[SCAN] rhombohedral Li₈SnO₆ (space group R3̄) (remark: doubtful): harmonic mean of the directional hole effective masses = 2.018 m_0
[PBE+D3(BJ)] Ga4TeSeS2 (space group P3m1): harmonic mean of the directional hole effective masses = 0.254 m_0, Hill-averaged shear modulus GH = 19.38 GPa, Young's modulus (Voigt–Reuss–Hill average) = 48.33 GPa, C11 = 91.98 GPa, C12 = 23.32 GPa
[r2SCAN+rVV10] triclinic Bi₃AsO₇ (space group P1̄), under biaxial strain of +1% in the (001) plane (remark: doubtful): harmonic mean of the directional hole effective masses = 1.736 m_0
[RPBE] orthorhombic Rb₂Ca₂Cl₅Br (space group Cmmm), constrained to the Cs₂Ca₂Cl₅Br lattice (remark: doubtful): harmonic mean of the directional hole effective masses = 1.724 m_0
[r2SCAN] monoclinic SnWO₅ (space group Cm), at 10 gigapascals: harmonic mean of the directional hole effective masses = 5.333 m_0
[r2SCAN] monoclinic TiGe₂O₆ (space group C2) (remark: doubtful): harmonic mean of the directional hole effective masses = 4.222 m_0
[r2SCAN] rock-salt RbBr (space group Fm-3m), +1.5% biaxial strain in the (110) plane: harmonic mean of the directional hole effective masses = 1.713 m_0
[PBEsol] monoclinic SnGeSi₂O₈ (space group C2): harmonic mean of the directional hole effective masses = 3.362 m_0
[GLLB-SC] trigonal Mo₄SSe₇ (space group P3m1), under biaxial strain of -1.5% in the (0001) plane: harmonic mean of the directional hole effective masses = 1.322 m_0
[PBE+D3(BJ)] monoclinic AsPN₂Cl₄ (space group Cm), +4.5% [010] uniaxial strain (remark: doubtful): harmonic mean of the directional hole effective masses = 3.673 m_0
[PBE] Cd3MnS4 (space group Amm2): harmonic mean of the directional hole effective masses = 0.301 m_0, largest local magnetic moment (spin contribution) = 4.289 μB
[PBE] tetragonal LiSb₂NbO₆ (space group P4mm): harmonic mean of the directional hole effective masses = 1.024 m_0